We ran rev-vdW-DF2 on the (110) surface of CuAl (space group C2/m) (outer planes as cut: Cu/Al/Cu/Cu at depths of 0.0/0.4/0.6/1.0 Å, axes: 12.1 × 4.1 × 6.9 Å) (remark: not checked against measurements) and found that its work function is 4.56 eV.
When Lu-doped In$_{2}$O$_{3}$ (Ia-3, 9.5×10²⁰ cm⁻³, 3.12% of In sites substituted) (periodic array of neutral dopants, site beside 6 O, at the undoped r2SCAN lattice, a competing form, moved to the site beside 6 O, site symmetry -3) is calculated with r²SCAN (remark: not checked against measurements), the energy relative to the preferred form with site symmetry 2 is 0.08 eV, the mean nearest-neighbor distance of Lu is 2.202 Å and the displacement of Lu from the lattice site is 0.00 Å.
When the wurtzite polymorph of AlN with P substituting for 2.08 of every 100 anions (σ = 0, Al$_{48}$PN$_{47}$ supercell, monodomain) is calculated with r²SCAN+rVV10 (remark: not checked against measurements), the piezoelectric constant e33 is 1.50 C/m², the piezoelectric constant e31 is -0.58 C/m², the piezoelectric constant e15 is -0.31 C/m² and the piezoelectric constant e31,f of a clamped film is -1.00 C/m².
When the reaction Ta(N(CH3)2)2* + H* → Ta(N(CH3)2)* + HN(CH3)2* on N-terminated ε-TaN(10-11) is calculated with r²SCAN+rVV10//rev-vdW-DF2 (remark: this method puts whole depositions too far uphill), the reaction energy (each species adsorbed separately) is 1.13 eV.
When a full inhibitor layer of hexafluoroacetylacetone (enol) (bound by Hhfac + OH* → C5HO2F6* + H2O) on amorphous Al2O3 with 7.2 OH per nm² (1.11 nm² cell, 2.7 molecules per nm²) is calculated with HSE06-D3(BJ)//r²SCAN+rVV10 (remark: r2SCAN+rVV10 missed its lab check on layers' densities and losses; one patch of a glass that a learned potential made; the slab has a lower form), the mean reaction energy per molecule is -0.45 eV and the reaction energy of putting back the most weakly held molecule is 0.47 eV.
When ruthenium (0001) surface (hcp) with one sulfur adatom in each surface cell (surface cell area 101 Å²) is calculated with LAK + Boltzmann transport (remark: the same calculation in r2SCAN missed its lab check), the diffuseness 1 - p of electron scattering (share of drift momentum lost, 0 if specular) is 0.379, the added resistivity times thickness per surface of a thick film is 2.72 μΩ cm nm, the diffuse-scattering cross-section per defect is 34.8 Å² and the rise in resistivity times thickness over the clean surface's, scaled to one defect per nm² is 2.50 μΩ cm nm.
We ran CCSD(T)-corrected RPA+rSE//r²SCAN+rVV10 on SiCl$_{4}$ at the mono-Cl-terminated Si(111) surface, one Cl per topmost Si (coverage 0.87 × 10¹⁴ cm⁻², molecular state) (remark: not checked against measurements) and found that its adsorption energy (negative if bound) is -0.31 eV.
When the gas-phase reaction Ti(NEtMe)4 + H2 → TiH(NEtMe)3 + HNEtMe is calculated with ωB97M(2)//PBE0-D3(BJ) (remark: not checked against measurements), the activation enthalpy at 298 K (one step, from separated reactants) is 116.1 kJ/mol.
When the second intermediate in the aqueous cleavage of the Si-N bond of Si(NH2)3-NHSi(OH)3 (a cluster model of silicon nitride) by HF with H3O⁺ (3 further explicit waters, etchant at 1 mol/L, its parts already together, associative path; at this point: adduct) is calculated with ωB97M-V/SMD//B3LYP-D4, the Si-N Wiberg bond order (bond to the leaving group) is 0.67, the intrinsic atomic orbital charge on the central Si is 1.77 e and the intrinsic atomic orbital charge on the leaving N is -1.21 e.
When the reaction CH2CCHC* + O* → CHCCHC* + OH* on Ir(111) is calculated with rev-vdW-DF2 (remark: a much lower path may exist), the C-H distance in the transition state (breaking bond) is 1.35 Å, the H-O distance in the transition state (forming bond) is 1.22 Å, the magnitude of the transition state's imaginary frequency (rigid slab) is 1310 cm-1, the net Bader charge on the adsorbate in the transition state is -1.07 e and the zero-point correction to the forward barrier is -0.17 eV.
When the (40$\bar{4}$1) twin grain boundary in WC-structured WC is calculated with RPBE (remark: not checked against measurements; a lower structure may exist), the work of separation is 3.96 J/m².
When an O atom (bonded to 3 In and 1 Zn; 2.78 Å from the defect) at an O vacancy holding one H (charge -1; as H on metal; the missing O was bonded to 3 In and 1 Ga; nearest metals Ga at 1.5 Å, Zn at 1.9 Å, Ga at 2.2 Å, Zn at 3.2 Å and Ga at 3.3 Å) in amorphous InGaZnO4 is calculated with LAK on r²SCAN geometries (remark: such values missed their lab check; a learned potential made the glass; metals trap two of the electrons, and in HSE06 such forms are almost never as stable as charge +1), the quadrupole coupling C_Q of ¹⁷O is 1.26 MHz.
We ran r²SCAN+rVV10 on rescaled PBEsol geometries on a surface step running in the [010] direction on the (100) facet with aluminum termination of Ni-Al compound NiAl (space group #221) (single-height step on vicinal (201) with 5.7 Å wide terraces, no reconstruction, PBEsol lowest-energy edge at midpoint chemical potentials, minimum coordination number 8 at Al, Al-deficient by 0.5 atoms per repeat unit with respect to the bulk and terraces) (remark: this method missed its lab check; not converged with the slab's thickness or the k-mesh) and found that its step formation energy per period (chemical potentials midway between the pure elements' limits) is 105 meV, its step formation energy per length (chemical potentials midway between the pure elements' limits) is 36.6 meV/Å, its step formation energy per period (Ni-rich, at pure Ni's chemical potential) is -240 meV and its step formation energy per period (Al-rich, at pure Al's chemical potential) is 449 meV.
When the reaction [C4H3N]H* + Hf(NMe2)4 → [C4H3N]Hf(NMe2)3* + HNMe2 (Hf(NMe2)4 = tetrakis(dimethylamido)hafnium) at a full inhibitor layer of pyrrole (bound by pyrrole → C4H4N* + ½ H2; 4.7 per nm²) on bare W(110) (1.48 nm² cell) is calculated with r²SCAN+rVV10 (remark: not checked against measurements), the reaction energy (from the separated reactants to the adsorbed products) is -0.60 eV and the reaction energy (from the separated reactants to the separated products) is 0.00 eV.
We ran r²SCAN+rVV10 on SiH2(NEt2)2 adsorbed on β-Si3N4(0001) with 6.0 OH and 6.0 NH per nm² (coverage 0.67 × 10¹⁴ cm⁻², molecular state) (remark: the surface is metastable, as it has a lower form) and found that its shortest hydrogen bond (O-H···N, from the surface's H to the acceptor) is 1.63 Å, its largest change in Si-N bond length on adsorption is 0.051 Å and its largest change in C-N bond length on adsorption is 0.025 Å.
We ran RPBE//rev-vdW-DF2 on AlH3(N(CH3)3) adsorbed on Al-terminated RuAl(100) precovered with 2.5 acac per nm² (1.61 nm² cell, acac: acetylacetonate) (remark: the same calculation in rev-vdW-DF2 missed its lab check on clean surfaces; the clean surface's cell may differ in width) and found that its change in adsorption energy from the clean surface (positive if weaker) is 1.61 eV.
We ran r²SCAN on PBEsol geometries on random substitution of aluminum by copper in Cu-Al compound CuAl$_{2}$ (space group #140) (11.9 defects per 100 lattice sites, i.e. 18% of the Al sublattice) (remark: the lattice partly rebuilt itself on relaxing; a cell changed shape, which a film might not allow) and found that its rough share of the projected density of states at the Fermi level (on Cu) is 67 % and its rough share of the projected density of states at the Fermi level (on Al) is 33 %.
We ran PBE0-D3(BJ)//ωB97X-D3(BJ) on the gas-phase dissociative electron attachment e⁻ + Ir(dmae) → Ir⁻ + dmae (dmae: 2-dimethylaminoethoxo) (remark: not checked against measurements) and found that its thermochemical threshold energy at 0 K is 1.71 eV.
When CCCC adsorbed on Rh(211) is calculated with r²SCAN+rVV10//rev-vdW-DF2 (remark: the same calculation in rev-vdW-DF2 missed its lab check; the slab's lower magnetic state isn't used), the formation energy (against CH4(g) and H2(g)) is 6.03 eV.
When I/δ-Ni$_{2}$Si(100), Ni-terminated, axes b < a < c (A = 1.05 nm²) is calculated with rev-vdW-DF2 (remark: not checked against measurements), the mean formation energy per adsorbate (6.7 per nm², against I2(g)) is -1.49 eV and the mean formation energy per adsorbate (7.6 per nm², against I2(g)) is -1.44 eV.
When antipolar o-ZrO$_{2}$ (Pbca) with 3.12% Sr cation substitution compensated by 1.56% vacancies on the O sublattice (polar-phase (001) in-plane lattice, ε$_{∥}$ = 0%, this phase in its lowest-energy epitaxial orientation, single quasirandom Zr$_{31}$SrO$_{63}$ supercell) is calculated with PBEsol (remark: not checked against measurements), the energy relative to the polar Pca21 film is -9.5 meV per formula unit.
When a substrate-free film of 10 cation layers cut parallel to (11$\bar{2}$0) from a wurtzite-type AlN crystal (P63mc) (adsorbate-free) is calculated with r²SCAN+rVV10 (remark: not checked against measurements), the mean bond length of N bound to 3 cations (at the surface) is 1.81 Å and the mean Bader charge of N bound to 3 cations (at the surface) is -2.34 e.
We ran HSE06 on interstitial Ag in alpha-quartz SiO$_{2}$ (space group #154) (charge 0, spin 1/2, about C2 symmetry, nucleus: Si with 4 O at 1.63 to 1.71 Å and 1 Ag at 2.46 Å, 2.46 Å from the atom with the most spin) (remark: this charge is never the stable one; the isotropic part lacks core polarization) and found that its principal ²⁹Si hyperfine value (smallest in size) is -195 MHz, its principal ²⁹Si hyperfine value (middle in size) is -199 MHz and its principal ²⁹Si hyperfine value (largest in size) is -243 MHz.
We ran optB88-vdW//rev-vdW-DF2 on the elementary step CH$_{3}$CH(CH$_{3}$)NCH* → CH$_{3}$C(CH$_{3}$)NCH* + H* at the Ni/Si-terminated (111) surface of NiSi (remark: not checked against measurements) and found that its reaction energy (each species adsorbed separately) is -0.07 eV.